{"formula": "orthorhombic TiV5W3Ag", "sg": "Cmme, no. 67", "case": "(001) facet", "xc": "RPBE", "Ead of O using RPBE [eV]": 1.99}
{"formula": "hexagonal Ti4Hg2SiC2", "sg": "P63/mmc, no. 194", "case": "(0001) facet, slab: large", "xc": "RPBE", "Ead of O using RPBE [eV]": 1.84}
{"formula": "cubic Ti7WC8", "sg": "Fm-3m, no. 225", "case": "(100) facet, slab: large", "xc": "RPBE", "Ead of O using RPBE [eV]": 0.30, "OH adsorption energy using the revised PBE functional of Hammer, Hansen and Nørskov [eV]": 0.23, "O adsorption energy minus OH adsorption energy (RPBE) [eV]": 0.07}
{"formula": "monoclinic HfTe3 (hafnium tritelluride)", "sg": "P21/m, no. 11", "case": "(001) facet", "xc": "RPBE", "Ead of O using RPBE [eV]": 1.31}
{"formula": "tetragonal TaPd10Cu4", "sg": "I4/m, no. 87", "case": "(001) facet", "xc": "RPBE", "Ead of O using RPBE [eV]": 1.10, "OH adsorption energy using the revised PBE functional of Hammer, Hansen and Nørskov [eV]": 0.69, "O adsorption energy minus OH adsorption energy (RPBE) [eV]": 0.41}
{"formula": "Mn4Pt5", "sg": "I4/mmm", "case": "(110) surface", "xc": "RPBE", "remark": "relaxed again to a volume 13% larger than its try's", "Ead of O using RPBE [eV]": 0.74, "CO adsorption energy using the revised PBE functional of Hammer, Hansen and Nørskov [eV]": -0.59, "O adsorption energy minus CO adsorption energy (RPBE) [eV]": 1.34}
{"formula": "monoclinic Ni6Cu12O", "sg": "P21/m, no. 11", "case": "(001) facet, slab: large", "xc": "RPBE", "Ead of O using RPBE [eV]": 1.22, "OH adsorption energy using the revised PBE functional of Hammer, Hansen and Nørskov [eV]": 0.41, "O adsorption energy minus OH adsorption energy (RPBE) [eV]": 0.81}
{"formula": "tetragonal Ni5SnSi", "sg": "P4/mmm, no. 123", "case": "(112) facet", "xc": "RPBE", "Ead of O using RPBE [eV]": -0.27, "CO adsorption energy using the revised PBE functional of Hammer, Hansen and Nørskov [eV]": -1.77, "O adsorption energy minus CO adsorption energy (RPBE) [eV]": 1.50}
{"formula": "orthorhombic Ti2ZnN", "sg": "Cmcm, no. 63", "case": "(010) facet", "xc": "RPBE", "Ead of O using RPBE [eV]": -1.57}
{"formula": "LiPd3O4", "sg": "Pmmm", "case": "(001) surface", "xc": "RPBE", "Ead of O using RPBE [eV]": 3.51, "Ead of Cl using RPBE [eV]": 0.32, "oxygen adsorption energy minus chlorine adsorption energy calculated with the RPBE functional [eV]": 3.19}
{"formula": "AgRhO3", "sg": "R-3", "case": "(0001) surface", "xc": "RPBE", "remark": "relaxed again into space group C2/m, with a volume 12% larger than its try's", "Ead of O using RPBE [eV]": 3.40, "Ead of Cl using RPBE [eV]": 0.54, "oxygen adsorption energy minus chlorine adsorption energy calculated with the RPBE functional [eV]": 2.86}
{"formula": "KRh3O6", "sg": "Cmcm", "case": "(001) surface, slab: large", "xc": "RPBE", "remark": "relaxed again to a volume 8% larger than its try's", "Ead of O using RPBE [eV]": 3.26, "OOH adsorption energy using the revised PBE functional of Hammer, Hansen and Nørskov [eV]": 3.88, "O adsorption energy minus OOH adsorption energy (RPBE) [eV]": -0.62}